Mo(CH₃)Cl₃* → MoCl₃* + CH₃* on Mo(110) by harmonic transition-state theory on RPBE//rev-vdW-DF2 (remark: a bond is so stretched that an adsorbate may be little more than its pieces; further bonds break past the saddle) => log10(kf/s⁻¹) at 200 °C 10.3, log10(kf/s⁻¹) at 300 °C 10.8, log10(kf/s⁻¹) at 400 °C 11.1
elementary step BN* → B* + N* on the Si-terminated (011) facet of IrSi (indexed in the cell with b < a < c) by harmonic transition-state theory on optB88-vdW//rev-vdW-DF2 (remark: the same calculation in rev-vdW-DF2 missed its lab check on barriers) => log10(kf/s⁻¹) at 200 °C -16.9, log10(kf/s⁻¹) at 300 °C -11.7, log10(kf/s⁻¹) at 400 °C -8.0, log10(k_rev/s⁻¹) at 300 °C, per site at unit coverages 7.9
Rh(211) surface step *Rh(acac)2 + *O → *Rh(CH₃C(O)CHC(CH₂)O)(acac) + *OH, acac: acetylacetonate by harmonic transition-state theory on RPBE//rev-vdW-DF2 (remark: the barrier may be too low, as DFT didn't follow the whole path) => log₁₀(k1/s⁻¹), forward step, per site with θ = 1 for each adsorbed reactant, T = 200 °C -3.1, log₁₀(k1/s⁻¹), forward step, per site with θ = 1 for each adsorbed reactant, T = 300 °C -0.4, log₁₀(k1/s⁻¹), forward step, per site with θ = 1 for each adsorbed reactant, T = 400 °C 1.5, log10(k_rev/s⁻¹) at 300 °C, per site at unit coverages -2.4
I–H bond scission in adsorbed HI on Ru(0001) with an I precoverage of 5.9 × 10^14 cm⁻², surface cell area 1.02 nm² by harmonic transition-state theory on optB88-vdW//rev-vdW-DF2 (remark: the same calculation in rev-vdW-DF2 missed its lab check on clean surfaces' barriers; the saddle is mainly another motion than the bond's breaking) => log10(kf/s⁻¹) at 200 °C 11.2, log10(kf/s⁻¹) at 300 °C 11.6, log10(kf/s⁻¹) at 400 °C 11.8, log10(k_rev/s⁻¹) at 300 °C, per site at unit coverages 2.4
Al(N(CH₃)₂)(Me-amd)(ads) → Al(N(CH₃)₂)(ads) + Me-amd(ads) on Al₃Sc(111) (Al/Sc termination), Me-amd: N,N'-dimethylacetamidinate by harmonic transition-state theory on rev-vdW-DF2 (remark: this method missed its lab check on barriers; DFT didn't follow the whole path) => log10(kf/s⁻¹) at 200 °C 1.3, log10(kf/s⁻¹) at 300 °C 3.0, log10(kf/s⁻¹) at 400 °C 4.2, log10(k_rev/s⁻¹) at 300 °C, per site at unit coverages 7.5
the reaction SiH* → H* + Si* on Cu(111) by harmonic transition-state theory on RPBE//rev-vdW-DF2 => log10(kf/s⁻¹) at 200 °C 7.9, log10(kf/s⁻¹) at 300 °C 8.8, log10(kf/s⁻¹) at 400 °C 9.4, log10(k_rev/s⁻¹) at 300 °C, per site at unit coverages 11.5
surface reaction SiCl₃F_ads → SiCl₃_ads + F_ads on CoSi(100), Co/Si termination by harmonic transition-state theory on RPBE//rev-vdW-DF2 (remark: DFT didn't follow the whole path; the reactant is unbound in this method, so this means little) => log10(kf/s⁻¹) at 200 °C 7.6, log10(kf/s⁻¹) at 300 °C 8.4, log10(kf/s⁻¹) at 400 °C 9.0
CH₃N(CH₂)CH₃(ads) → CH₃N(CH)CH₃(ads) + H(ads) on the Ir(111) surface by harmonic transition-state theory on RPBE//rev-vdW-DF2 => log10(kf/s⁻¹) at 200 °C 8.8, log10(kf/s⁻¹) at 300 °C 9.5, log10(kf/s⁻¹) at 400 °C 10.0, log10(k_rev/s⁻¹) at 300 °C, per site at unit coverages 6.7
SiH₂CH₃* → CH₃* + SiH₂* on W(110) by harmonic transition-state theory on rev-vdW-DF2 (remark: this method missed its lab check on barriers) => log10(kf/s⁻¹) at 200 °C 1.7, log10(kf/s⁻¹) at 300 °C 3.6, log10(kf/s⁻¹) at 400 °C 5.0, log10(k_rev/s⁻¹) at 300 °C, per site at unit coverages 3.0
step in which adsorbed CH₃N(C)CH₂CNCH and adsorbed O react to give adsorbed CH₃N(C)CH₂CNC and adsorbed OH on Ni(111) by harmonic transition-state theory on optB88-vdW//rev-vdW-DF2 (remark: the same calculation in rev-vdW-DF2 missed its lab check on barriers) => log₁₀(k1/s⁻¹), forward step, per site with θ = 1 for each adsorbed reactant, T = 200 °C 0.6, log₁₀(k1/s⁻¹), forward step, per site with θ = 1 for each adsorbed reactant, T = 300 °C 2.8, log₁₀(k1/s⁻¹), forward step, per site with θ = 1 for each adsorbed reactant, T = 400 °C 4.4, log10(k_rev/s⁻¹) at 300 °C, per site at unit coverages 2.8
step in which adsorbed CH₂C(O)CHC(CH₂)O and adsorbed O react to give adsorbed CH₂C(O)CHC(CH)O and adsorbed OH on Co(0001) by harmonic transition-state theory on rev-vdW-DF2 (remark: this method missed its lab check on barriers) => log₁₀(k1/s⁻¹), forward step, per site with θ = 1 for each adsorbed reactant, T = 200 °C -2.0, log₁₀(k1/s⁻¹), forward step, per site with θ = 1 for each adsorbed reactant, T = 300 °C 0.7, log₁₀(k1/s⁻¹), forward step, per site with θ = 1 for each adsorbed reactant, T = 400 °C 2.6, log10(k_rev/s⁻¹) at 300 °C, per site at unit coverages 4.9
surface reaction Al(CH₃)F₂_ads → Al(CH₃)F_ads + F_ads on CoAl(110), Al/Co termination by harmonic transition-state theory on rev-vdW-DF2 (remark: this method missed its lab check on barriers) => log10(kf/s⁻¹) at 200 °C 7.0, log10(kf/s⁻¹) at 300 °C 8.1, log10(kf/s⁻¹) at 400 °C 8.9, log10(k_rev/s⁻¹) at 300 °C, per site at unit coverages 11.8, log10 of the probability of reaction per surface impingement from the gas at 300 °C 0.0
the reaction Mo((CH3)3CN)2(N(CH3)2)2* + H* → Mo((CH3)3CN)2(N(CH3)2)* + HN(CH3)2* on Si-terminated Mo3Si(110) by harmonic transition-state theory on rev-vdW-DF2 (remark: this method missed its lab check on barriers; a lower path, on which other bonds change too, may exist) => log₁₀(k1/s⁻¹), forward step, per site with θ = 1 for each adsorbed reactant, T = 200 °C 3.0, log₁₀(k1/s⁻¹), forward step, per site with θ = 1 for each adsorbed reactant, T = 300 °C 5.0, log₁₀(k1/s⁻¹), forward step, per site with θ = 1 for each adsorbed reactant, T = 400 °C 6.4, log10(k_rev/s⁻¹) at 300 °C, per site at unit coverages -4.1
CH₃CCH* → CH₃CC* + H* on Ru/Si-terminated RuSi(110) with the CsCl structure by harmonic transition-state theory on r2SCAN+rVV10//rev-vdW-DF2 (remark: the same calculation in rev-vdW-DF2 missed its lab check on barriers) => log10(kf/s⁻¹) at 200 °C 5.4, log10(kf/s⁻¹) at 300 °C 6.8, log10(kf/s⁻¹) at 400 °C 7.9, log10(k_rev/s⁻¹) at 300 °C, per site at unit coverages 6.8, log10 of the probability of reaction per surface impingement from the gas at 300 °C 0.0
surface reaction CNH₂_ads → CNH_ads + H_ads on Ti₅Si₃(0001), Si/Ti termination by harmonic transition-state theory on optB88-vdW//rev-vdW-DF2 (remark: the same calculation in rev-vdW-DF2 missed its lab check on barriers; the program warned about an electronic state; the barrier may be too low, as DFT didn't follow the whole path) => log10(kf/s⁻¹) at 200 °C 6.3, log10(kf/s⁻¹) at 300 °C 7.5, log10(kf/s⁻¹) at 400 °C 8.5, log10(k_rev/s⁻¹) at 300 °C, per site at unit coverages -5.7
cleavage of adsorbed SiBrCH₃ into adsorbed SiCH₃ and one Br adatom on the Si-terminated (021) face of TiSi₂ in the C49 structure (lattice constants ordered a < c < b) by harmonic transition-state theory on r2SCAN+rVV10//rev-vdW-DF2 (remark: the same calculation in rev-vdW-DF2 missed its lab check on barriers; the saddle is mainly another motion than the bond's breaking) => log10(kf/s⁻¹) at 200 °C 7.4, log10(kf/s⁻¹) at 300 °C 8.2, log10(kf/s⁻¹) at 400 °C 8.8, log10(k_rev/s⁻¹) at 300 °C, per site at unit coverages 1.7
reaction Al(EtCp)Cl* → AlCl* + (EtCp)* on Al/Ni-terminated NiAl(110) by harmonic transition-state theory on optB88-vdW//rev-vdW-DF2 (remark: the same calculation in rev-vdW-DF2 missed its lab check on barriers; the saddle has no imaginary mode on a rigid slab) => log10(kf/s⁻¹) at 200 °C 6.8, log10(kf/s⁻¹) at 300 °C 7.7, log10(kf/s⁻¹) at 400 °C 8.4, log10(k_rev/s⁻¹) at 300 °C, per site at unit coverages 11.9
the reaction CuCl* + Al* → AlCl* + Cu* on Al-terminated θ-CuAl2(001) by harmonic transition-state theory on RPBE//rev-vdW-DF2 (remark: the saddle is only one stage's, and another may be higher; DFT didn't follow the whole path) => log₁₀(k1/s⁻¹), forward step, per site with θ = 1 for each adsorbed reactant, T = 200 °C 7.2, log₁₀(k1/s⁻¹), forward step, per site with θ = 1 for each adsorbed reactant, T = 300 °C 8.2, log₁₀(k1/s⁻¹), forward step, per site with θ = 1 for each adsorbed reactant, T = 400 °C 8.9
reaction Mo(N(CH3)2)N* + H* → MoN* + HN(CH3)2* on Mo/N-terminated β-Mo2N(001) by harmonic transition-state theory on RPBE//rev-vdW-DF2 (remark: the saddle is only one stage's, and another may be higher; DFT didn't follow the whole path) => log₁₀(k1/s⁻¹), forward step, per site with θ = 1 for each adsorbed reactant, T = 200 °C -5.9, log₁₀(k1/s⁻¹), forward step, per site with θ = 1 for each adsorbed reactant, T = 300 °C -2.7, log₁₀(k1/s⁻¹), forward step, per site with θ = 1 for each adsorbed reactant, T = 400 °C -0.4, log10(k_rev/s⁻¹) at 300 °C, per site at unit coverages 5.8
surface reaction CH₂OH_ads → HCHO_ads + H_ads on IrAl(110), Al/Ir termination by harmonic transition-state theory on r2SCAN+rVV10//rev-vdW-DF2 (remark: the same calculation in rev-vdW-DF2 missed its lab check on barriers) => log10(kf/s⁻¹) at 200 °C 9.1, log10(kf/s⁻¹) at 300 °C 9.7, log10(kf/s⁻¹) at 400 °C 10.2, log10(k_rev/s⁻¹) at 300 °C, per site at unit coverages 4.8
reaction SiF* + H* → HF* + Si* on Si-terminated MnP-type RhSi(011) (axes b < a < c) by harmonic transition-state theory on RPBE//rev-vdW-DF2 => log₁₀(k1/s⁻¹), forward step, per site with θ = 1 for each adsorbed reactant, T = 200 °C -6.3, log₁₀(k1/s⁻¹), forward step, per site with θ = 1 for each adsorbed reactant, T = 300 °C -2.9, log₁₀(k1/s⁻¹), forward step, per site with θ = 1 for each adsorbed reactant, T = 400 °C -0.5, log10(k_rev/s⁻¹) at 300 °C, per site at unit coverages 6.7